DFT results

vanadium oxydibromide (VOBr2) [C2/c]
functional: r2SCAN+U+rVV10
current spin polarization along the optimal direction: 0.0 %
maximal altermagnetic spin-splitting energy: 0.00 eV
average AM spin splitting: 0.000 eV
stabilization energy of the best altermagnetic state over the best non-altermagnetic state: -75.7 meV per magnetic atom

FeGa2Se4 [P-42m]
functional: r2SCAN
current spin polarization along the optimal direction: 0.0 %
maximal altermagnetic spin-splitting energy: 0.00 eV
average AM spin splitting: 0.000 eV

manganese oxyhydroxide (MnO(OH)) [Pc]
functional: r2SCAN
current spin polarization along the optimal direction: 0.0 %
maximal altermagnetic spin-splitting energy: 0.00 eV
average AM spin splitting: 0.000 eV
stabilization energy of the best altermagnetic state over the best non-altermagnetic state: -21.1 meV per magnetic atom

LuVO3 perovskite
functional: r2SCAN+U
current spin polarization along the optimal direction: 0.0 %
maximal altermagnetic spin-splitting energy: 0.00 eV
average AM spin splitting: 0.000 eV
stabilization energy of the best altermagnetic state over the best non-altermagnetic state: -6.3 meV per magnetic atom

NiVO(PO4) [C2/c]
functional: r2SCAN
current spin polarization along the optimal direction: 0.0 %
maximal altermagnetic spin-splitting energy: 0.00 eV
average AM spin splitting: 0.000 eV
stabilization energy of the best altermagnetic state over the best non-altermagnetic state: -11.7 meV per magnetic atom

SrFeReN4 [P-42c]
functional: r2SCAN
current spin polarization along the optimal direction: 0.0 %
maximal altermagnetic spin-splitting energy: 0.00 eV
average AM spin splitting: 0.000 eV
stabilization energy of the best altermagnetic state over the best non-altermagnetic state: 0.0 meV per magnetic atom

RbAgF3 [I4/mcm]
functional: r2SCAN
current spin polarization along the optimal direction: 0.0 %
maximal altermagnetic spin-splitting energy: 0.00 eV
average AM spin splitting: 0.000 eV

Li2MnCr2F10 [P42nm]
functional: r2SCAN+U
current spin polarization along the optimal direction: 0.0 %
maximal altermagnetic spin-splitting energy: 0.00 eV
average AM spin splitting: 0.000 eV
stabilization energy of the best altermagnetic state over the best non-altermagnetic state: -0.5 meV per magnetic atom

MnSb4 [P2_1/c]
functional: r2SCAN+rVV10
current spin polarization along the optimal direction: 0.0 %
maximal altermagnetic spin-splitting energy: 0.00 eV
average AM spin splitting: 0.000 eV
stabilization energy of the best altermagnetic state over the best non-altermagnetic state: -74.0 meV per magnetic atom

ZnBeCr4S8 [F-43m]
functional: r2SCAN
current spin polarization along the optimal direction: 0.0 %
maximal altermagnetic spin-splitting energy: 0.00 eV
average AM spin splitting: 0.000 eV
stabilization energy of the best altermagnetic state over the best non-altermagnetic state: -25.9 meV per magnetic atom

NaCrF3 [Cc]
functional: r2SCAN
current spin polarization along the optimal direction: 0.0 %
maximal altermagnetic spin-splitting energy: 0.00 eV
average AM spin splitting: 0.000 eV
stabilization energy of the best altermagnetic state over the best non-altermagnetic state: -24.2 meV per magnetic atom

MnFe2Sb3O12 [I41md]
functional: r2SCAN+U
current spin polarization along the optimal direction: 0.0 %
maximal altermagnetic spin-splitting energy: 0.00 eV
average AM spin splitting: 0.000 eV
stabilization energy of the best altermagnetic state over the best non-altermagnetic state: -7.3 meV per magnetic atom

CrVF5 [C2/c]
functional: r2SCAN+U
current spin polarization along the optimal direction: 0.0 %
maximal altermagnetic spin-splitting energy: 0.00 eV
average AM spin splitting: 0.000 eV
stabilization energy of the best altermagnetic state over the best non-altermagnetic state: -6.2 meV per magnetic atom

4H-BaCrO3
functional: r2SCAN+U
current spin polarization along the optimal direction: 0.0 %
maximal altermagnetic spin-splitting energy: 0.00 eV
average AM spin splitting: 0.000 eV
stabilization energy of the best altermagnetic state over the best non-altermagnetic state: -56.1 meV per magnetic atom

BaCoF4 [Cmc2_1]
functional: r2SCAN+U
current spin polarization along the optimal direction: 0.0 %
maximal altermagnetic spin-splitting energy: 0.00 eV
average AM spin splitting: 0.000 eV
stabilization energy of the best altermagnetic state over the best non-altermagnetic state: -13.0 meV per magnetic atom

Mn2MoCl6 [Pnnm]
functional: r2SCAN+U
current spin polarization along the optimal direction: 0.0 %
maximal altermagnetic spin-splitting energy: 0.00 eV
average AM spin splitting: 0.000 eV
stabilization energy of the best altermagnetic state over the best non-altermagnetic state: -16.4 meV per magnetic atom